First-principles data

According to HSE06-D3(BJ)//r2SCAN+rVV10, the reaction O-H* + Hf(NO3)4 → O-Hf(NO3)3* + HNO3 at a full inhibitor layer of acetic acid (bound by AcOH + OH* → C2H3O2* + H2O; 6.7 per nm²), less one molecule per cell, on amorphous HfO2 with 6.7×10¹⁴ OH/cm² (surface cell area 1.19 nm²) (remark: not checked against measurements; a surface atom is drawn up, over an unknown barrier; from a constrained structure, not a true saddle; one patch of a glass that a learned potential made) has an apparent activation energy relative to the separated reactants of -0.14 eV, an activation barrier relative to the adsorbed state of 1.38 eV and a TS energy on the inhibited surface relative to that on the uninhibited surface, each at its best site of 1.35 eV. According to r2SCAN+rVV10, the reaction [C4H9S]* + HfCl4 → Cl* + [C4H9S]HfCl3 at a full inhibitor layer of butanethiol (bound by BuSH → C4H9S* + ½ H2; 5.9 per nm²), less one molecule per cell, on bare Cu(100) (1.01 nm² cell) (remark: not checked against measurements; the reference layer relaxed to a lower form; the top may be a constrained point on the way into the layer) has an apparent activation energy relative to the separated reactants of 0.26 eV. At the rev-vdW-DF2//r2SCAN+rVV10 level, the reaction WCl5 → WCl4* + Cl* at a full inhibitor layer of butanethiol (bound by BuSH → C4H9S* + ½ H2; 6.1 per nm²) on clean W(110) (surface cell area 1.48 nm²) (remark: not checked against measurements; the inhibitors move aside, over an unknown barrier; the top may be a constrained point on the way into the layer) shows an apparent activation energy relative to the separated reactants of 2.63 eV. According to r2SCAN+rVV10, the reaction MoO2(acac)2 → C10H13MoO6* + H* (by C-H scission, with the H going to the surface's N; MoO2(acac)2 = bis(acetylacetonato)dioxomolybdenum) on clean TiN (100) facet (surface cell area 1.78 nm²) (remark: this method missed its lab check on barriers; crowded by its periodic images) has an apparent activation energy relative to the separated reactants of -4.43 eV. At the optB88-vdW//r2SCAN+rVV10 level, the reaction Cu(hfac)2 → Cu(hfac)* + hfac* (Cu(hfac)2 = bis(hexafluoroacetylacetonato)copper) at a full inhibitor layer of (dimethylamino)trimethylsilane (bound by SiMe3(NMe2) → SiC5H14N* + ½ H2; 1.9 per nm²), less one molecule per cell, on clean Ru(0001) (surface cell area 1.57 nm²) (remark: not checked against measurements; from a constrained structure, not a true saddle) shows an apparent activation energy relative to the separated reactants of -4.11 eV and a TS energy on the inhibited surface relative to that on the uninhibited surface, each at its best site of -0.28 eV.